DFT results

At the r2SCAN level, InAg2CuBa [I4mm, No. 107] shows a density of 7.247 g/cm³, a mean distance to the nearest neighbour of 2.812 Å, a lattice constant a of 4.951 Å, a lattice constant c of 9.935 Å, a mean distance from Ag to its 4 nearest neighbours of 2.742 Å and a mean distance from Cu to its 4 nearest neighbours of 2.659 Å. According to HSE06, Mg2Hg4S2TeSe3 [P1] has a density of 6.305 g/cm³, a mean distance to the nearest neighbour of 2.552 Å, a lattice constant a of 7.429 Å, a lattice constant b of 7.432 Å, a lattice constant c of 7.433 Å and a mean distance from Te to its 4 nearest neighbours of 2.786 Å.